With r2SCAN+rVV10, we obtain for the reaction SbH* → Sb* + H* (decomposition of an adsorbed fragment; the group's H moves to a surface Ge atom that is bonded to its site) bridging neighbouring atoms of two dimers in one row (Ge and Ge) on clean Si(001)-2×1 apart from a top layer of Ge (simulation box cross-sectional area: 2.36 nm2) (remark: a state with two lone dangling bonds may have a lower, spin-polarized form) a length of the newly formed H–Ge bond in the product of 1.54 Å.

Calculations on the reaction SbH* → Sb* + H* (decomposition of an adsorbed fragment; the group's H moves to a surface Ge atom that is two bonds from its site) bridging the two atoms of one dimer (Ge and Ge) on otherwise adsorbate-free Ge(001)-(2×1) (slab model with a 2.56 nm² lateral cell) with r2SCAN+rVV10 yield a H-Ge bond length of the newly formed bond in the product of 1.54 Å.